{"formula": "ZnSnSb2", "sg": "R3m", "xc": "r2SCAN meta-GGA", "remark": "without LO-TO splitting", "top optical phonon [cm⁻¹]": 203}
{"formula": "PbSi3C3Sn", "sg": "Pm", "case": "-1% biaxial strain in the (001) plane", "xc": "DFT (PBEsol)", "remark": "without LO-TO splitting", "top optical phonon [cm⁻¹]": 849}
{"formula": "Ba2Mn2FeCoP4", "sg": "C222", "xc": "HSE06 hybrid DFT", "lowest optical phonon at the zone centre (negative if imaginary) [cm⁻¹]": 80.34}
{"formula": "ScRuNiGa intermetallic", "sg": "F-43m", "case": "on the lattice of ScRuNiAl", "xc": "PET-OMat-S (machine-learned potential)", "remark": "without LO-TO splitting", "top optical phonon [cm⁻¹]": 260}
{"formula": "LaScPt2Zn intermetallic", "sg": "I-4m2", "xc": "HSE06 hybrid DFT", "lowest optical phonon at the zone centre (negative if imaginary) [cm⁻¹]": 72.29}
{"formula": "Mn2OSe", "sg": "Fdd2", "xc": "PBEsol+DMFT", "calculated band gap [eV]": 2.00}
{"formula": "Hf3TiIr4 intermetallic", "sg": "Imm2", "xc": "r2SCAN meta-GGA", "longest distance from Hf to its first shell of neighbours [Å]": 3.526}
{"formula": "yttrium titanium phosphide (YTiP2)", "sg": "R-3m", "xc": "r2SCAN meta-GGA", "energy of formation [eV per atom]": -1.50}
{"formula": "ZrTi2Ag3Zn3In3", "sg": "Cmm2", "xc": "r2SCAN meta-GGA", "volume [Å³ per atom]": 17.8}
{"formula": "Au2SiS3", "sg": "Cc", "xc": "r2SCAN meta-GGA", "energy of formation [eV per atom]": -0.33}
{"formula": "Fe3SnAl2 intermetallic", "sg": "P4/mmm", "xc": "HSE06 hybrid DFT", "remark": "doubtful", "energy of formation [eV per atom]": 0.03}
{"formula": "HfNi4 intermetallic", "sg": "I4/m", "xc": "HSE06 hybrid DFT", "bulk modulus [GPa]": 188}
{"formula": "Ga2AlB3N2P4", "sg": "Cm", "case": "-0.75% biaxial strain in the (001) plane", "xc": "r2SCAN meta-GGA", "volume [Å³ per atom]": 13.0}
{"formula": "Cd2Si2P3As", "sg": "C2", "xc": "DFT (PBEsol)", "remark": "without LO-TO splitting", "top optical phonon [cm⁻¹]": 473}
{"formula": "V3Au5 intermetallic", "sg": "Amm2", "xc": "DFT (PBEsol)", "remark": "doubtful", "volume [Å³ per atom]": 15.7}
{"formula": "InAu2Sb", "sg": "P1", "xc": "optB88-vdW", "density of states within about 0.4 eV of the Fermi level [states/eV per atom]": 0.387}
{"formula": "CuAl2AsS2", "sg": "I-4m2", "xc": "PET-OMAD-S (machine-learned potential)", "volume [Å³ per atom]": 19.5}
{"formula": "Cs2AcLaS3O", "sg": "Pm", "xc": "DFT (PBEsol)", "mean electron mass [electron masses]": 0.64}
{"formula": "MnAl2", "sg": "P4/mmm", "xc": "r2SCAN-L", "volume [Å³ per atom]": 15.9}
{"formula": "LiZrCu4 intermetallic", "sg": "F-43m", "xc": "r2SCAN+rVV10", "volume [Å³ per atom]": 13.6}
{"formula": "AgSeO3", "sg": "P2_1/m", "case": "+1.5% biaxial strain in the (001) plane", "xc": "HSE06 hybrid DFT", "longest distance from O to its first shell of neighbours [Å]": 1.891, "strain normal to the (001) plane [%]": -0.824}
{"formula": "francium gold copper selenide (FrAu2CuSe2)", "sg": "C2/m", "case": "+1% uniaxial strain along [010]", "xc": "DFT (PBEsol)", "remark": "doubtful", "mean electronic relative permittivity": 6.419, "long-wavelength refractive index (mean over directions)": 2.534}
{"formula": "Hf2MoPd intermetallic", "sg": "Fm-3m", "xc": "DFT (PBEsol)", "calculated band gap [eV]": 0.00}
{"formula": "K2CdGeSe4", "sg": "I-42m", "xc": "DFT (PBEsol)", "remark": "without LO-TO splitting", "top optical phonon [cm⁻¹]": 268}
{"formula": "Ta2V2GeSi", "sg": "P4mm", "xc": "PBEsol+DMFT", "largest lasting moment of a d shell in the paramagnet [μB]": 0.110, "largest instantaneous moment of a d shell [μB]": 1.800, "mass enhancement of the quasiparticles": 1.124}
{"formula": "CrCuAl intermetallic", "sg": "P4/nmm", "xc": "r2SCAN meta-GGA", "density of states within about 0.4 eV of the Fermi level [states/eV per atom]": 0.416}
{"formula": "calcium platinum tungsten oxide (CaPtWO6)", "sg": "P312", "xc": "r2SCAN meta-GGA", "energy of formation [eV per atom]": -2.01}
{"formula": "LaZnAuAg intermetallic", "sg": "R3m", "xc": "HSE06 hybrid DFT", "density of states within about 0.2 eV of the Fermi level [states/eV per atom]": 0.649, "mean Fermi velocity [10⁵ m/s]": 5.425}
{"formula": "MgZn3SeTe3", "sg": "R3m", "xc": "DSH", "calculated band gap [eV]": 2.79}
{"formula": "SrCaMgAs2", "sg": "Cmc21", "xc": "HISS", "volume [Å³ per atom]": 26.7}
{"formula": "Hf2RuRh", "sg": "P4/mmm", "xc": "r2SCAN meta-GGA", "energy of formation [eV per atom]": -0.87}
{"formula": "Sr3Al intermetallic", "sg": "P4/mmm", "xc": "r2SCAN meta-GGA", "volume [Å³ per atom]": 43.2}